Compound; System; Method; Remark; Rise of the leaving fragment at t = 151.44 fs [angstrom]; Rise of the leaving fragment at t = 198.04 fs [angstrom]; Rise of the leaving fragment at t = 262.64 fs [angstrom]; Rise of the leaving fragment at t = 310.01 fs [angstrom]; Rise of the leaving fragment at t = 361.48 fs [angstrom]
initially bare amorphous HfO2, then modified (O replaced by 2 F: 2.5 per nm²); recoil ejection of HfF from the surface, kick along the outward normal to the group HfF as a whole with ligands that it shared with its neighbours, which has 3 Hf-O, 3 Hf-F and 1 F-Hf bonds to the surface and whose Hf lies 2.83 Å below the highest atom, 1.19 nm² cell at 0 K, one trajectory after a recoil of 17.96 eV, the departing fragment being the kicked atoms with any ligands that hung on them, less any that have broken away; r2SCAN molecular dynamics; "may be off, as the trajectory didn't conserve energy well; a learned potential made the glass"; 3.53; 4.02; 4.51; 5.02; 5.51